formula  symmetry  system  functional  slab thickness between the outermost non-H nuclei [Å]  minimum interatomic distance excluding H atoms [Å]
tin germanide SnGe  #186  (10-10) facet, film thickness: 7.5 Å, termination: H  DFT-r2SCAN  4.907  2.632
SiGe (11-20)  #164  film thickness: 9.9 Å, termination: H  DFT-PBE  8.003  2.365
GeSi3 (100)  #42  film thickness: 11.7 Å, termination: H  DFT-PBEsol  9.724  2.337
diamond-cubic germanium (311)  -  film thickness: 8.7 Å, termination: H  DFT-PBE  7.283  2.464